DFT results

Formula; Symmetry; Case; Theory; Remark; Result
Ti2N; P42/mnm; helium diffusing interstitially; r2SCAN; "not checked against measurements; in at least one functional the barrier is too small to resolve"; "Em (3D diffusion, without ZPE) 0.51 eV; zero-point-corrected energy barrier to three-dimensional migration 0.55 eV"
WC; P-6m2; nitrogen diffusing interstitially, at rest N takes a site of C and pushes that atom out; r2SCAN+rVV10 on rescaled r2SCAN geometries; "not checked against measurements; a lower path may have been missed"; "Em (3D diffusion, without ZPE) 2.49 eV; ZPE-corrected 3D migration barrier (ZPE from r2SCAN) 2.42 eV"
MoN; Pnma; chlorine diffusing interstitially, at rest Cl takes a site of N and pushes that atom out; r2SCAN+rVV10 on rescaled r2SCAN geometries; "not checked against measurements; the small cell strains the interstitial, raising its energy; the small cell strains the saddle, raising its energy; an unconverged hop may be higher; a lower path may have been missed"; "Em (3D diffusion, without ZPE) 5.16 eV; ZPE-corrected 3D migration barrier (ZPE from r2SCAN) 5.14 eV"
Ta2C; P-3m1; nitrogen diffusing interstitially; RPBE on rescaled r2SCAN geometries; not checked against measurements; "Em (3D diffusion, without ZPE) 3.62 eV; ZPE-corrected 3D migration barrier (ZPE from r2SCAN) 3.60 eV"
ScAl; Pm-3m; argon diffusing interstitially; r2SCAN; "not checked against measurements; the whole cell distorts at a saddle, so it may depend much on the cell's size"; "Em (3D diffusion, without ZPE) 0.72 eV; zero-point-corrected energy barrier to three-dimensional migration 0.71 eV"
ZrC; Fm-3m; F migration by the interstitial mechanism, at rest F takes a site of C and pushes that atom out; r2SCAN; "not checked against measurements; reaching this path from the most stable site may cost more"; "Em (3D diffusion, without ZPE) 3.23 eV; zero-point-corrected energy barrier to three-dimensional migration 3.25 eV"
MoSi2; I4/mmm; phosphorus diffusing interstitially, on the way P takes a site of Si and pushes that atom out; PBEsol on rescaled r2SCAN geometries; not checked against measurements; "Em (3D diffusion, without ZPE) 1.59 eV; ZPE-corrected 3D migration barrier (ZPE from r2SCAN) 1.58 eV"
TiSi; Pnma; bromine diffusing interstitially, at rest Br takes a site of Si and pushes that atom out; RPBE on rescaled r2SCAN geometries; "not checked against measurements; the lowest interstitial has a host atom off its site, which may take a high barrier to reach; in the undisturbed crystal it would dissolve less, bind to vacancies more strongly and perhaps move faster; the small cell strains the interstitial, raising its energy; the small cell strains the saddle, raising its energy; reaching this path from the most stable site may cost more"; "Em (3D diffusion, without ZPE) 1.63 eV; ZPE-corrected 3D migration barrier (ZPE from r2SCAN) 1.62 eV"
Al; Fm-3m; argon diffusing interstitially, at rest Ar takes a site of Al and pushes that atom out; r2SCAN; "not checked against measurements; the small cell strains the interstitial, raising its energy; the small cell strains the saddle, raising its energy; reaching this path from the most stable site may cost more"; "Em (3D diffusion, without ZPE) 0.70 eV; zero-point-corrected energy barrier to three-dimensional migration 0.69 eV"
NbB2; P6/mmm; F migration by the interstitial mechanism; PBEsol on rescaled r2SCAN geometries; "not checked against measurements; the real crystal is probably full of vacancies, unlike this ideal one"; "Em (3D diffusion, without ZPE) 1.11 eV; ZPE-corrected 3D migration barrier (ZPE from r2SCAN) 1.08 eV"